First-principles data

crystal  symmetry  system  functional  result
La₂PtCuGe₄(010) surface  Amm2, orthorhombic  thickness t = 4.3 Å  N12  average DOS within approximately ±0.2 eV of the Fermi level 0.551 states/eV per atom
Co₃PdNi(112̄0) surface  R3m, rhombohedral  thickness t = 8.9 Å  DFT-PBEsol  average DOS within approximately ±0.2 eV of the Fermi level 1.137 states/eV per atom; spin polarization around the Fermi energy -69.10 %; largest atomic spin magnetic moment 1.966 μ_B